Computed values

HSE gives the Zr_Al–S_N center in AlN (charge +1, spin 1/2, about Cs symmetry, nucleus: S with 3 Al at 2.20 Å and 1 Zr at 2.44 Å, part of the defect, 2.44 Å from the atom with the most spin) a quadrupole coupling eQVzz/h of ³³S of 2.92 MHz, a field-gradient asymmetry η of 0.22, a net spin on the atom (in its Voronoi cell) of 0.065 electrons, a net s spin on the atom (in its PAW sphere) of -0.002 electrons, a net p spin on the atom (in its PAW sphere) of -0.008 electrons and a net d spin on the atom (in its PAW sphere) of 0.019 electrons.

DD-PBE0 on HSE06 geometries predicts that the S_O–S_O center in monoclinic HfO₂ (charge +1, spin 1/2, on the O site with 3 Hf at a mean 2.08 Å and the O site with 3 Hf at a mean 2.08 Å, about C1 symmetry, nucleus: S with 4 Hf at 2.40 to 3.08 Å and 1 S at 2.54 Å, part of the defect, 2.54 Å from the atom with the most spin) (remark: this charge is never the stable one) has a quadrupole coupling eQVzz/h of ³³S of -18.2 MHz and a net spin on the atom (in its Voronoi cell) of 0.290 electrons.